Calculated properties

Hf2Mn4Al3 [P-3m1], spins alternating (11-20) planes
functional: PBEsol+SOC
calculated electronic band gap: 0.00 eV

ZnCd5S4Te2 [P3m1]
functional: Stillinger-Weber (force field)
VRH shear modulus G: 29.81 GPa
VRH-averaged elastic modulus E: 77.07 GPa
C11: 103.9 GPa
C12: 41.57 GPa
C13: 40.39 GPa
C33: 104.7 GPa

In2Co2Ir2ZrHf [P-4m2]
functional: r2SCAN meta-GGA
total magnetic moment per atom: 0.26 Bohr magnetons per atom

SnGe3S2Te2 [R-3m]
functional: MACE-MPA-0 (machine-learned potential)
VRH shear modulus G: 25.13 GPa
VRH-averaged elastic modulus E: 65.34 GPa
C11: 85.59 GPa
C12: 38.22 GPa
C13: 43.43 GPa
C33: 69.91 GPa

GaZnFe2 [I4/mmm]
functional: AM05
remark: doubtful: it includes the strain energy of another functional's geometry
ΔE_f: -0.09 eV per atom

YLaSbP [R3m]
functional: DFT (PBEsol)
V/N: 27.4 Å³/atom

Ti2W3Ta3 [Immm], P = 8 GPa
functional: r2SCAN meta-GGA
density of states N(E) averaged over approximately E_F ± 0.2 eV: 0.975 states/eV per atom

ReRbCsO4 [I-4]
functional: r2SCAN+rVV10
ΔE_f: -1.83 eV per atom

Rb2SbSeCl5 [I4mm], shear strain of +2.25% between the [110] and [001] directions
functional: DFT (PBEsol)
strain energy per atom: 0.359 meV atom⁻¹
shear stress: 0.173 GPa

InAuSc2 [P4/mmm]
functional: vdW-DF3-opt1
V/N: 20.4 Å³/atom

Cu2HfSSe2 [C2/m]
functional: DFT (PBEsol)
V/N: 19.5 Å³/atom

SnHfS4 [C2/m], under biaxial strain of -1.5% in the (100) plane
functional: rev-vdW-DF2
V/N: 22.3 Å³/atom